WSSe (space group P3m1, No. 156), As_S defect (site 3 of 4), 1 of 12 replaced | PET-OMat-S+D3(BJ) (machine-learned potential) | substitution energy 1.70 eV
ordered W0.5Mo0.5Si2 (space group P2_1/m, No. 11), (010)-oriented surface, thickness t = 4.6 Å | DFT (PBE) | density of states within about 0.2 eV of the Fermi level 0.658 states/eV per atom
L12 LaPd3 (space group Pm-3m), (111) surface, 12.2 Å film | DFT (LDA) | work function 4.00 eV
PbCdSeTe (space group R3m), (11-20) surface, 8.7 Å film | DFT (PBE) | ionization energy 5.11 eV
B2NP (space group Cm, No. 8), O_N defect (site 1 of 3), 1 of 8 replaced | DFT (PBE) | lattice constant a 10.40 Å | lattice constant b 5.807 Å | lattice constant c 5.888 Å | mean distance from the doped site to its 4 nearest neighbours 1.840 Å | change in volume per atom -0.908 %
Sb2S3 (space group R-3m), sheet, 1 layer | PBE+D3 | computed smallest direct gap 1.084 eV; vs measured: bulk Sb2S3 (Pnma): smallest direct gap 1.72 eV (single crystal, optical absorption)
CoNi2 (space group P-3m1, No. 164) | DFT (PBEsol) | lattice constant a 2.446 Å | lattice constant c 6.006 Å | density 9.408 g/cm³ | mean distance to the nearest neighbour 2.439 Å | shortest distance between two atoms 2.439 Å
CoNiSi4 (space group Pmmn, No. 59) | DFT (r2SCAN) | density of states within about 0.4 eV of the Fermi level 0.173 states/eV per atom
Ag3Pb3AuBi (space group Pmm2, No. 25) | PET-OMat-S (machine-learned potential) | volume 25.6 Å³/atom
WMo2Si6 (space group C222, No. 21) | PET-OMAD-S (machine-learned potential) | volume 13.2 Å³/atom
B1 BaTe, (110)-oriented surface, thickness t = 5.0 Å | PET-MAD-S 1.6 (machine-learned potential) | surface energy 0.49 J/m2
V2CoNiSi2 (space group R3m, No. 160), v_Si× defect (next to 3 Co and 1 Ni), 24 atoms per supercell, pure elements as reference | MACE-MPA-0 (machine-learned potential) | formation energy 3.59 eV
alpha-HGaO2, (010)-oriented surface, thickness t = 4.5 Å | MACE-MPA-0 (machine-learned potential) | surface energy 1.00 J/m2
ordered In0.5Ga0.5As0.5Sb0.5 (space group R3m, No. 160) | MACE-MPA-0 (machine-learned potential) | volume 30.2 Å³/atom
alpha-quartz SiO2 (space group P3121), (10-10) surface, 7.2 Å film | DFT (PBE) | electron affinity 5.44 eV; vs measured: SiO2 (amorphous): electron affinity 0.9 eV (298 K)
HfZrCN (space group R3m), Mo substituting for Hf, 1 in 7 | DFT (PBE) | density of states within about 0.4 eV of the Fermi level 0.233 states/eV per atom
cubic K2SiF6, (110)-oriented surface, thickness t = 11.4 Å | PET-MAD-S 1.6 (machine-learned potential) | surface energy 0.25 J/m2
W3MoS8 (space group Pmm2), neutral S-on-W antisite (site 2 of 3), 24-atom cell, from the pure elements | DFT (PBEsol) (remark: doubtful: it includes the strain energy of another functional's geometry) | formation energy 5.79 eV
LaBiScAlO6 (space group R3, No. 146) | DFT (r2SCAN) (remark: doubtful: it includes the strain energy of another functional's geometry) | energy of mixing from Bi2ScAlO6 and La2ScAlO6 in the R3 structure 9.947 meV/atom
NbO2 (space group I4_1/a, No. 88), (110)-oriented surface, thickness t = 10.3 Å | PET-MAD-S 1.6+D3(BJ) (machine-learned potential) | surface energy 1.26 J/m2
NbRu2Al (space group Fm-3m), (110) surface, 8.7 Å film | r²SCAN+rVV10 | density of states within about 0.2 eV of the Fermi level 0.519 states/eV per atom
ZrVC2 (space group R-3m, No. 166), (10-10)-oriented surface, thickness t = 3.6 Å | DFT (PBE) (remark: doubtful: it includes the strain energy of another functional's geometry) | surface energy 2.59 J/m2
BaH2GeO4 (space group I-42d, No. 122) | DFT (r2SCAN) | volume 12.7 Å³/atom
PbSnS2 (space group R-3m) | hybrid DFT (HSE06) | computed band gap 0.38 eV; vs measured: PbSnS2 (Pnma): optical gap 1.05 eV
ordered Si1.5Ge0.5C (space group Imm2, No. 44), (100)-oriented surface, thickness t = 9.7 Å | DFT (r2SCAN) (remark: doubtful: it includes the strain energy of another functional's geometry) | surface energy 1.45 J/m2
alpha-LiBO2, N_O defect (4-fold site), 1 of 16 replaced | HSE06@PBE | computed gap between filled and empty levels 3.410 eV | net spin moment of the cell 1 μB | largest spin moment on one atom 0.301 μB
HfZr (space group P-6m2), (11-20) surface, 4.8 Å film | DFT (PBE) | work function 3.29 eV
Ba2CdAs2 (space group Cmc2_1, No. 36), (100)-oriented surface, thickness t = 6.8 Å | DFT (r2SCAN) | ionization energy 3.43 eV
ordered Nb0.5Ta0.5C (space group P4/mmm, No. 123), (110)-oriented surface, thickness t = 8.9 Å | DFT (PBEsol) | surface energy 1.79 J/m2
sinoite (Si2N2O), (110)-oriented surface, thickness t = 14.1 Å | DFT (r2SCAN) | electron affinity 2.59 eV
Si2CN4 (space group Aea2, No. 41), (100)-oriented surface, thickness t = 5.5 Å | DFT (PBE) | mean distance to the nearest neighbour 1.468 Å | distance between the film's outermost nuclei 4.210 Å | shortest distance between two atoms 1.202 Å
R8 Si (space group R-3, No. 148), Ge_Si defect (site 2 of 2), 1 of 32 replaced | revPBE (remark: doubtful: it includes the strain energy of another functional's geometry) | substitution energy 0.25 eV